roterbärite (BiCuPdSe3) by r2SCAN => energy of formation -0.4 eV/atom
Sc2Rh5Si3 (space group No. 36) by r2SCAN => energy of formation -1.0 eV/atom
Ba2PdScO6 (space group No. 225) by r2SCAN => energy of formation -2.4 eV/atom
Ba3Zn2As2P2 (space group No. 12) by r2SCAN+rVV10 => energy of formation -1.0 eV/atom
AgPuBr5 (space group No. 15) by r2SCAN+rVV10 => energy of formation -1.2 eV/atom
Pd8InSb2 (space group Cm) by r2SCAN => energy of formation -0.4 eV/atom
Ba2NpVO6 (space group No. 12) by r2SCAN+U => energy of formation -3.1 eV/atom
BaSi(PO4)2 (space group R-3m) by r2SCAN => energy of formation -2.7 eV/atom
CsSnSbS3 (space group No. 11) by r2SCAN+rVV10 => energy of formation -0.7 eV/atom
FrVCl3 (space group No. 194) by r2SCAN+U+rVV10 => energy of formation -2.0 eV/atom
HoCo2B2 (space group No. 139) by r2SCAN => energy of formation -0.6 eV/atom
Cu3Cr(PO4)4 (space group No. 6) by r2SCAN => energy of formation -1.8 eV/atom
Li8AuIn2 (space group No. 166) by r2SCAN => energy of formation -0.3 eV/atom
Ti6GeSb2 (space group No. 189) by r2SCAN => energy of formation -0.6 eV/atom
Ca3(AsO4)2 (space group No. 166) by r2SCAN => energy of formation -2.5 eV/atom; vs experiment: Ca3(AsO4)2 (R3c): formation enthalpy -796 kcal/mol, or -2.66 eV/atom (298 K)
LiAgThTe3 (space group No. 63) by r2SCAN+rVV10 => energy of formation -1.0 eV/atom